Compound	Space group	System	Method	Result	measured
Ba$_{2}$SrCaTi$_{4}$O$_{12}$	#139	-	LDA	heat of formation -3.51 eV per atom	-
wurtzite BP	-	(0001)-plane biaxial strain: -0.5%	GW (G0W0 from PBE)	calculated bandgap energy 1.61 eV	unstrained BP (F-43m): band gap 2.0 eV (298 K)